Computed values

Compound  Symmetry  System  Theory  Remark  Result  measured
BaV2SnO6  P4/mmm  -  TASK  -  net magnetic moment μ 0.20 μ_B/atom  -
tellurium dioxide (TeO2)  P-42_1m  -  rev-vdW-DF2  -  ΔE_f -1.14 eV atom⁻¹  TeO2 (P41212): formation enthalpy = -77.1 kcal/mol (298 K)
AgCdAlTe3  Cm  +0.8% biaxial strain in the (001) plane  DFT-PBEsol  -  computed VBM–CBM gap 0.44 eV  -
LaCu2Ga  R-3m  -  DFT (r2SCAN)  -  ΔE_f -0.36 eV atom⁻¹  -
BaTiP2  R-3m  -  DFT-PBEsol  -  Debye temperature from elastic wave velocities 345.5 K  -
ZrCu3S4  P-43m  -1.5% biaxial strain in the (001) plane  PET-MAD-S 1.6 (machine-learned potential)  -  strain energy 2.685 meV/atom; mean in-plane stress σ_∥ (positive = tensile) -1.382 GPa  -
Sr2FeZnO6  Fm-3m  -  CHGNet 0.3.0 (machine-learned potential)  -  bulk modulus 115 GPa  -
Fe5Pd  P-3m1  -  PBEsol+DMFT  -  computed VBM–CBM gap 0.00 eV  -
LuLiSSe  C2/m  -  AM05  -  average electron effective mass 0.56 mₑ  -
silver zinc tin sulfide (Ag2ZnSnS4)  P-42c  -  WC  -  hole eff. mass (directional harmonic avg.) 0.230 mₑ  -
Mn2Co3GaS8  R-3m  -  HISS  not the ground state; doubtful  computed VBM–CBM gap 1.61 eV  -
Mg3Al2SiO8  Cm  +1% biaxial strain in the (010) plane, other dimensions held  HLE16  -  average electron effective mass 0.45 mₑ  -